Computed values

compound	space group	system	functional	remark	result	lab value
Al2O3	-	film, in (0001) orientation,, about 9 Å thick, with Ga for the outermost Al	HSE06 hybrid DFT	-	computed bandgap energy 5.60 eV	-
YScInN3	I4mm	-	DFT (PBEsol)	-	unit-cell edge length a 3.308 Å; length of lattice vector c 14.01 Å	-
Au2MgZnPt8	Cm	-	PET-OMAD-S (machine-learned potential)	-	Hill shear modulus 54.12 GPa; isotropic Young's modulus in the Voigt–Reuss–Hill (VRH) scheme 149.4 GPa; highest Gamma-point phonon wavenumber of the calculated cell 280.8 cm⁻¹; formation energy referenced to the P-6 phases of AuMgPt4 and AuZnPt4 0.374 meV/atom; Poisson's ratio from the Hill-averaged bulk and shear moduli 0.380; aggregate compressional wave velocity VP 3.887 km s⁻¹	-
Hf2Te3S3	-	freestanding sheet	BLYP	doubtful	work function 4.45 eV	-
PtSn2	-	film, in (111) orientation,, about 11 Å thick, with In for the outermost Sn	WC	-	DOS near EF (about ±0.2 eV) 0.445 states/eV per atom	-
MgSn5O6	Pm	freestanding sheet, 2 layers	DFT-LDA	-	computed Eg (direct) 1.780 eV	-
wurtzite AgBr	-	(11-20) face, 17.4 Å film	DFT-LDA	-	IP 6.26 eV	AgBr (Fm-3m): ionisation energy 6 eV (p-type)
B3AlN4	P3m1	(11-20) face, 5.4 Å film	HSE06@PBE	-	computed bandgap energy 3.75 eV	-